Crystal	Space group	Theory	Result
C₈H₂₀AlNO	P1̄, triclinic	r2SCAN + spin-orbit coupling	valence spin splitting 0.00 meV; valence spin splitting coefficient α 0.00 eV Å; conduction spin splitting 0.00 meV; conduction spin splitting coefficient α 0.00 eV Å
BaCu2Se2	Fddd	r2SCAN + spin-orbit coupling	valence spin splitting 0.00 meV; valence spin splitting coefficient α 0.00 eV Å; conduction spin splitting 0.00 meV; conduction spin splitting coefficient α 0.00 eV Å
tetragonal yttrium oxide fluoride	-	r2SCAN + spin-orbit coupling	valence spin splitting 0.00 meV; valence spin splitting coefficient α 0.00 eV Å; conduction spin splitting 0.00 meV; conduction spin splitting coefficient α 0.00 eV Å
lithium mercury antimonide (Li₄HgSb₂)	R3̄m, rhombohedral	r2SCAN + spin-orbit coupling	valence spin splitting 0.00 meV; valence spin splitting coefficient α 0.00 eV Å; conduction spin splitting 0.00 meV; conduction spin splitting coefficient α 0.00 eV Å
barium nickel platinum oxide (Ba₂NiPtO₆)	P3̄m1, trigonal	r2SCAN + spin-orbit coupling	valence spin splitting 0.00 meV; valence spin splitting coefficient α 0.00 eV Å; conduction spin splitting 0.00 meV; conduction spin splitting coefficient α 0.00 eV Å
PdS₆I₂	P1̄, triclinic	r2SCAN + spin-orbit coupling	valence spin splitting 0.00 meV; valence spin splitting coefficient α 0.00 eV Å; conduction spin splitting 0.00 meV; conduction spin splitting coefficient α 0.00 eV Å
TiCs₂O₂S	Cmcm, orthorhombic	r2SCAN + spin-orbit coupling	valence spin splitting 0.00 meV; valence spin splitting coefficient α 0.00 eV Å; conduction spin splitting 0.00 meV; conduction spin splitting coefficient α 0.00 eV Å
C₁₆H₂₆O₂S₂	P1̄, triclinic	r2SCAN + spin-orbit coupling	valence spin splitting 0.00 meV; valence spin splitting coefficient α 0.00 eV Å; conduction spin splitting 0.00 meV; conduction spin splitting coefficient α 0.00 eV Å
thallium cadmium tin telluride (Tl₂CdSnTe₄)	I4̄2m, tetragonal	r2SCAN + spin-orbit coupling	valence spin splitting 0.00 meV; conduction spin splitting 0.00 meV
RaLi₂SiS₄	I4̄2m, tetragonal	r2SCAN + spin-orbit coupling	valence spin splitting 1 meV; conduction spin splitting 0.00 meV
sodium silver calcium chloride (NaAgCaCl₄)	Imma, orthorhombic	r2SCAN + spin-orbit coupling	valence spin splitting 0.00 meV; valence spin splitting coefficient α 0.00 eV Å; conduction spin splitting 0.00 meV; conduction spin splitting coefficient α 0.00 eV Å
K7O2I2Br	I4/mmm	r2SCAN + spin-orbit coupling	valence spin splitting 0.00 meV; valence spin splitting coefficient α 0.00 eV Å; conduction spin splitting 0.00 meV; conduction spin splitting coefficient α 0.00 eV Å